Calculated properties

* ScNiCuGa in F-43m: r²SCAN mean net atomic charge of Sc from Bader analysis 1.51 e, mean net atomic charge of Ni from Bader analysis -0.78 e, mean net atomic charge of Cu from Bader analysis -0.53 e, mean net atomic charge of Ga from Bader analysis -0.20 e
* La2InGa2 in P4/mbm: r²SCAN mean net atomic charge of La from Bader analysis 1.31 e, mean net atomic charge of In from Bader analysis -0.63 e, mean net atomic charge of Ga from Bader analysis -0.99 e
* KGdTe2O8 in Cmcm: r²SCAN mean net atomic charge of K from Bader analysis 0.87 e, mean net atomic charge of Gd from Bader analysis 2.27 e, mean net atomic charge of Te from Bader analysis 3.42 e, mean net atomic charge of O from Bader analysis -1.25 e
* CaMnGe2O6 in C2/c: r²SCAN+U mean net atomic charge of Ca from Bader analysis 1.64 e, mean net atomic charge of Mn from Bader analysis 1.58 e, mean net atomic charge of Ge from Bader analysis 2.44 e, mean net atomic charge of O from Bader analysis -1.35 e
* ThRuH3 in Cmcm: r²SCAN mean net atomic charge of Th from Bader analysis 2.07 e, mean net atomic charge of Ru from Bader analysis -0.60 e, mean net atomic charge of H from Bader analysis -0.49 e
* BaBiBSe4 in P21/m: r²SCAN+rVV10 mean net atomic charge of Ba from Bader analysis 1.47 e, mean net atomic charge of Bi from Bader analysis 1.21 e, mean net atomic charge of B from Bader analysis 0.85 e, mean net atomic charge of Se from Bader analysis -0.88 e
* Pd8GaAl2 in Immm: r²SCAN mean net atomic charge of Pd from Bader analysis -0.56 e, mean net atomic charge of Ga from Bader analysis 0.68 e, mean net atomic charge of Al from Bader analysis 1.91 e
* CaInGa in P63mc: r²SCAN mean net atomic charge of Ca from Bader analysis 1.33 e, mean net atomic charge of In from Bader analysis -0.56 e, mean net atomic charge of Ga from Bader analysis -0.78 e
* Li5S2Cl in P21/c: r²SCAN mean net atomic charge of Li from Bader analysis 0.89 e, mean net atomic charge of S from Bader analysis -1.74 e, mean net atomic charge of Cl from Bader analysis -0.95 e
* PdSCl2 in P-1: r²SCAN+rVV10 mean net atomic charge of Pd from Bader analysis 0.53 e, mean net atomic charge of S from Bader analysis 0.12 e, mean net atomic charge of Cl from Bader analysis -0.33 e
* BaZn2Hf2O7 in I4/mmm: r²SCAN mean net atomic charge of Ba from Bader analysis 1.58 e, mean net atomic charge of Zn from Bader analysis 1.34 e, mean net atomic charge of Hf from Bader analysis 2.70 e, mean net atomic charge of O from Bader analysis -1.38 e
* TaPtTe2 in P21/c: r²SCAN+rVV10 mean net atomic charge of Pt from Bader analysis -0.91 e, mean net atomic charge of Ta from Bader analysis 1.35 e, mean net atomic charge of Te from Bader analysis -0.22 e
* CaCuScTe2Se in Cmcm: r²SCAN mean net atomic charge of Ca from Bader analysis 1.50 e, mean net atomic charge of Cu from Bader analysis 0.24 e, mean net atomic charge of Sc from Bader analysis 1.72 e, mean net atomic charge of Te from Bader analysis -1.13 e, mean net atomic charge of Se from Bader analysis -1.21 e
* V6WMo5 in Immm: r²SCAN mean net atomic charge of V from Bader analysis 0.66 e, mean net atomic charge of W from Bader analysis -0.92 e, mean net atomic charge of Mo from Bader analysis -0.61 e
* HfNb2Be9 in R-3m: r²SCAN mean net atomic charge of Hf from Bader analysis 1.28 e, mean net atomic charge of Nb from Bader analysis 0.33 e, mean net atomic charge of Be from Bader analysis -0.22 e
* Ti3Ni12Sn in P4/mmm: r²SCAN mean net atomic charge of Ti from Bader analysis 1.46 e, mean net atomic charge of Ni from Bader analysis -0.41 e, mean net atomic charge of Sn from Bader analysis 0.56 e
* Rb2PbCeS4 in P2/m: r²SCAN+rVV10 mean net atomic charge of Rb from Bader analysis 0.80 e, mean net atomic charge of Pb from Bader analysis 1.06 e, mean net atomic charge of Ce from Bader analysis 1.97 e, mean net atomic charge of S from Bader analysis -1.16 e
* Y3CmS6 in P21/m: r²SCAN mean net atomic charge of Y from Bader analysis 2.04 e, Bader partial charge averaged over Cm sites 1.89 e, mean net atomic charge of S from Bader analysis -1.34 e
* La6PdCl11 in C2/m: r²SCAN+rVV10 mean net atomic charge of La from Bader analysis 1.78 e, mean net atomic charge of Pd from Bader analysis -2.21 e, mean net atomic charge of Cl from Bader analysis -0.77 e
* WCrMnAl in F-43m: r²SCAN mean net atomic charge of W from Bader analysis -0.62 e, mean net atomic charge of Cr from Bader analysis -0.06 e, mean net atomic charge of Mn from Bader analysis -0.70 e, mean net atomic charge of Al from Bader analysis 1.39 e
* C10H8Cl4CuN2 in P-1: r²SCAN+rVV10 mean net atomic charge of N from Bader analysis -1.30 e, mean net atomic charge of H from Bader analysis 0.11 e, mean net atomic charge of Cu from Bader analysis 1.05 e, mean net atomic charge of C from Bader analysis 0.23 e, mean net atomic charge of Cl from Bader analysis -0.42 e
* lutetium tantalate (LuTaO4) in P21/c: r²SCAN mean net atomic charge of Lu from Bader analysis 2.26 e, mean net atomic charge of Ta from Bader analysis 3.05 e, mean net atomic charge of O from Bader analysis -1.33 e
* Zr5S2 in C2/c: r²SCAN mean net atomic charge of Zr from Bader analysis 0.71 e, mean net atomic charge of S from Bader analysis -1.78 e
* Sr3Pt7Al2 in R-3m: r²SCAN mean net atomic charge of Sr from Bader analysis 1.39 e, mean net atomic charge of Pt from Bader analysis -1.19 e, mean net atomic charge of Al from Bader analysis 2.08 e